Task: estimate the ωB97X-D3(BJ) result for gaseous BH2Me⁺ (doublet, cation of: methylborane).
Answer: shortest B–H bond length (central atom to ligand) 1.176 Å, max. central atom-ligand distance d(B-H) 1.233 Å, B–C separation 1.612 Å, C-B-H bond angle (min.) 91 deg, maximum C-B-H angle 133 deg and angle H-B-H 136 deg

Q: What does ωB97X-D3(BJ) give for gaseous BH3(OH2)⁺ (doublet, cation of: aquatrihydridoboron)?
A: The shortest B–H bond length (central atom to ligand) is 1.176 Å, the max. central atom-ligand distance d(B-H) is 1.272 Å, the B–O separation is 1.489 Å, the smallest ∠(H–B–H) is 63 deg, the θ_max(H–B–H) is 123 deg and the H-B-O bond angle (min.) is 111 deg.

Task: estimate the ωB97X-D3(BJ) result for gaseous BH3(AsH3)⁻ (doublet, in loosely held pieces, anion of: (arsine)trihydridoboron).
Answer: shortest d(B–H) 1.231 Å and B–As separation 3.398 Å

Q: What does PBE0-D3(BJ) give for gaseous [BH2Et]2?
A: The shortest B-H bond length (center to ligand) is 1.195 Å, the d_max(B-H), center to ligand is 1.320 Å, the distance from the central B to the ligand C atom is 1.577 Å, the partial charge on the central B from IAO population analysis is -0.10 e, the Bader charge of the central B atom is 1.85 e and the central atom–central atom distance is 1.774 Å.

Task: estimate the ωB97X-D3(BJ) result for gaseous BH3(NHMe2)⁺ (doublet, cation of: (dimethylamine)trihydridoboron).
Answer: shortest B–H bond length (central atom to ligand) 1.183 Å, max. central atom-ligand distance d(B-H) 1.278 Å, B–N separation 1.540 Å, smallest ∠(H–B–H) 56 deg, θ_max(H–B–H) 119 deg and H-B-N bond angle (min.) 114 deg

Q: What does ωB97X-D3(BJ) give for gaseous BH2(AsH3)⁻ (singlet, rearranged, anion of: (arsine)dihydridoboron)?
A: The shortest d(B–H) is 1.228 Å and the B–As separation is 2.105 Å.

Q: What does ωB97X-D3(BJ) give for gaseous BH2(NH3)⁻ (singlet, in loosely held pieces, anion of: amminedihydridoboron)?
A: The shortest d(B–H) is 1.212 Å and the B–N separation is 1.377 Å.

Q: What does ωB97X-D3(BJ) give for gaseous BH2(OH)⁺ (doublet, cation of: hydroxyborane)?
A: The shortest B–H bond length (central atom to ligand) is 1.260 Å, the max. central atom-ligand distance d(B-H) is 1.280 Å, the B–O separation is 1.255 Å, the angle H-B-H is 91 deg, the H-B-O bond angle (min.) is 134 deg and the maximum H-B-O angle is 135 deg.